Ga2TeSe (P-3m1, #164) by PBE+D3(BJ) (remark: without LO-TO splitting) => highest phonon wavenumber at q = 0 (without LO–TO splitting) 294 cm^-1
zincblende CoN, -3.6% [111] uniaxial strain by DFT-PBE (remark: without LO-TO splitting) => highest phonon wavenumber at q = 0 (without LO–TO splitting) 639 cm^-1
AgInPCl (P-6m2) by SevenNet-0 (machine-learned potential) (remark: without LO-TO splitting) => highest phonon wavenumber at q = 0 (without LO–TO splitting) 192 cm^-1
RbLiAu2 (P4/mmm) by BLYP (remark: without LO-TO splitting) => highest phonon wavenumber at q = 0 (without LO–TO splitting) 245 cm^-1
InGaPAs (R3m, #160) by PBE+D3(BJ) (remark: without LO-TO splitting) => highest phonon wavenumber at q = 0 (without LO–TO splitting) 321 cm^-1
Si3C5 (P-43m, #215), under biaxial strain of -2.25% in the (001) plane by GFN1-xTB (tight binding) (remark: without LO-TO splitting) => highest phonon wavenumber at q = 0 (without LO–TO splitting) 861 cm^-1
Fe2CoNiB4 (Pm) by MACE-MPA-0 (machine-learned potential) (remark: without LO-TO splitting) => highest phonon wavenumber at q = 0 (without LO–TO splitting) 689 cm^-1
ThBiSe (P4/nmm, #129), at the lattice parameters of ThSbSe by SevenNet-l3i5 (machine-learned potential) (remark: without LO-TO splitting) => highest phonon wavenumber at q = 0 (without LO–TO splitting) 162 cm^-1
VMnO4 (Cmmm) by SevenNet-0 (machine-learned potential) (remark: without LO-TO splitting) => highest phonon wavenumber at q = 0 (without LO–TO splitting) 709 cm^-1
AuAg9In2 (P4/mmm) by MACE-MPA-0 (machine-learned potential) (remark: without LO-TO splitting) => highest phonon wavenumber at q = 0 (without LO–TO splitting) 138 cm^-1
Y3C2Br (P-3m1, #164), under biaxial strain of +1.5% in the (0001) plane by DFT (LDA) (remark: without LO-TO splitting) => highest phonon wavenumber at q = 0 (without LO–TO splitting) 534 cm^-1
MnSnTe3 (R3, #146) by MACE-MPA-0 (machine-learned potential) (remark: doubtful: it relaxed to a cell whose proportions differ from the given one's by over 8%; without LO-TO splitting) => highest phonon wavenumber at q = 0 (without LO–TO splitting) 165 cm^-1
tetrataenite (FeNi), -1% [110] uniaxial strain by DFT-PBEsol (remark: without LO-TO splitting) => highest phonon wavenumber at q = 0 (without LO–TO splitting) 302 cm^-1
hcp Cu, under biaxial strain of +3% in the (11-20) plane by DFT-r2SCAN (remark: without LO-TO splitting) => highest phonon wavenumber at q = 0 (without LO–TO splitting) 215 cm^-1
CsRbSnCl6 (F-43m) by DFT-PBE (remark: without LO-TO splitting) => highest phonon wavenumber at q = 0 (without LO–TO splitting) 282 cm^-1
VNbO4 (Pmmm, #47) by SevenNet-l3i5 (machine-learned potential) (remark: without LO-TO splitting) => highest phonon wavenumber at q = 0 (without LO–TO splitting) 713 cm^-1